{"compound": "RbMnCl3·2H2O", "space_group": "P-1", "system": "(021) surface, ending in Cl0.5H (out of ClH) over half a plane of RbMnClH2O2, 0.5 Cl (out of ClH) and ClH, from the bulk band edges", "method": "HSE06", "ionization potential (IP) [eV]": 6.83}
{"compound": "Al7BN8", "space_group": "Cm", "system": "(021) surface, Al3BN4-terminated, with Al4N3 beneath, from the bulk band edges", "method": "r2SCAN", "ionization potential (IP) [eV]": 6.86}
{"compound": "Cs3NiF7", "space_group": "P4/mbm", "system": "(110) surface, ending in half a plane of Cs2F2 over Cs, from the bulk band edges", "method": "HSE06", "ionization potential (IP) [eV]": 6.97}
{"compound": "double perovskite Sr2InIrO6", "system": "(010) surface, O-terminated, with O beneath, from the bulk band edges", "method": "HSE06", "ionization potential (IP) [eV]": 5.85}
{"compound": "Sr2ZnMoO6", "space_group": "I4/m", "system": "(100) surface, ending in O over O, from the bulk band edges", "method": "r2SCAN", "ionization potential (IP) [eV]": 6.38}
{"compound": "barium hydroxybromide (Ba(OH)Br)", "space_group": "Pnma", "system": "(100) surface, Br-terminated, with O beneath, from the bulk band edges", "method": "HSE06", "ionization potential (IP) [eV]": 7.75}
{"compound": "LiB6C", "space_group": "Amm2", "system": "(010) surface, ending in Li over 2 B, from the bulk band edges", "method": "r2SCAN", "ionization potential (IP) [eV]": 5.09}
{"compound": "Ag2HgSnSeS3", "space_group": "Cm", "system": "(110) surface, terminated by a half-occupied layer of Hg, with Se beneath, from the bulk band edges", "method": "r2SCAN+rVV10", "ionization potential (IP) [eV]": 5.50}
{"compound": "Ba2HgS3", "space_group": "Pnma", "system": "(100) surface, Ba-terminated, with S (out of HgS), Ba, S, Hg (out of HgS) and S beneath, from the bulk band edges", "method": "r2SCAN+rVV10", "ionization potential (IP) [eV]": 3.16}
{"compound": "chalcopyrite copper aluminum ditelluride", "system": "(101) surface, Te-terminated, with Al beneath, from the bulk band edges", "method": "r2SCAN+rVV10", "ionization potential (IP) [eV]": 5.00}
{"compound": "SrCaYRuO6", "space_group": "Pc", "system": "(010) surface, O-terminated, with O and Sr beneath, from the bulk band edges", "method": "HSE06", "ionization potential (IP) [eV]": 6.37}
{"compound": "C14H16CuN6S2", "space_group": "Cmc2_1", "system": "(110) surface, H-terminated, with H (out of H2S), C, 2 H, N, HS (out of H2S) and 2 C beneath, from the bulk band edges", "method": "HSE06", "ionization potential (IP) [eV]": 5.85}
{"compound": "Cu2CdSnSeS3", "space_group": "Cm", "system": "(010) surface, terminated by a half-occupied layer of CuS, with CdSnSeS beneath, from the bulk band edges", "method": "HSE06", "ionization potential (IP) [eV]": 6.18}
{"compound": "Al2Si2O5(OH)4", "space_group": "Cc", "system": "(010) surface, terminated by SiO (out of AlSiO2H), with O, O, H, AlOH (out of AlSiO2H) and SiO2 beneath, from the bulk band edges", "method": "HSE06", "ionization potential (IP) [eV]": 9.13}
{"compound": "Rb3NaTiO4", "space_group": "P2_1/c", "system": "(001) surface, Rb-terminated, with O, Rb and RbNa beneath, from the bulk band edges", "method": "r2SCAN", "ionization potential (IP) [eV]": 3.58}
{"compound": "ThPtSn", "space_group": "F-43m", "system": "(100) surface, Pt-terminated, with ThSn beneath, from the bulk band edges", "method": "HSE06", "ionization potential (IP) [eV]": 4.66}